Simulation summary

MgSnS3 (space group R-3) by r2SCAN+D3(BJ) → ΔEf -1.03 eV atom⁻¹
Sc3As2 (space group No. 166) by PET-OMat-S (machine-learned potential) → ΔEf -0.99 eV atom⁻¹